Computed values

CsCuCoF6 [Imma, orthorhombic]
functional: r2SCAN
maximum spin magnetic moment on a single atom: 3.120 μB

CrSi [P63/mmc], spins alternating (11-20) planes
functional: HSE06
maximum spin magnetic moment on a single atom: 2.442 μB

LiFeC2O6 [R32, rhombohedral]
functional: PBE+D2
maximum spin magnetic moment on a single atom: 3.841 μB

FeAl2O4F [P1]
functional: PBE+U
maximum spin magnetic moment on a single atom: 4.280 μB